DFT results

* aqueous etching of the Si-C bond of Si(OH)₂F-CH₂SiH₃, a cluster model of SiC or SiCO, by a pair of HF molecules, associative mechanism, 3 additional explicit waters, preformed etchant complex at 1 mol/L: ωB97M-V/SMD//B3LYP-D4 (remark: this method missed its lab check; B3LYP-D4 and ωB97M-V disagree, so the saddle may be misplaced) Gibbs energy barrier at 25 °C (largest rise from the reactants or any minimum reached first) 137.6 kJ/mol, log10 of the Eyring rate per bond in s⁻¹ (25 °C, 1 mol/L of preassociated etchant) -11.3